First-principles data

## Cd6 Hg1 S4 Se3 (R3m), Hg_{S}[0] (site 1 of 4), 42-atom host supercell
r2SCAN results
calculated largest energy gap near the Fermi level: 0.818 eV
calculated E_LUMO − E_HOMO: 0.000 eV

## Ga2TeSe (C2/m)
rVV10 results
atomic volume: 29 Å^3/atom

## VCr7 (I4/mmm), (100) surface, 8.0 Å film
PBEsol results
WF: 4.9 eV

## RbLiWO4 (I-4), neutral O vacancy, 28-atom cell
rVV10 results
calculated largest energy gap near the Fermi level: 2.389 eV
calculated E_LUMO − E_HOMO: 2.389 eV

## La2CdAs4 (P-4m2)
r2SCAN results
electronic density of states near the Fermi level (within about 0.4 eV): 0.215 states/eV per atom

## M-type GdTaO4 (C2/c), (0 1 0) slab, 16.5 Å slab
HSE12 results
EA: 2.7 eV

## Au1 Sb1 Se3 Sr1 (P21/m), (0 1 0) slab, 4.0 Å slab
HISS results
remark: doubtful
calculated energy band gap: 0.2 eV

## Pt1 Ru2 Ta1 (P4/mmm), V_{Ta}[0], relative to the pure elements, supercell of 32 atoms
PBEsol results
defect formation energy: 5.1 eV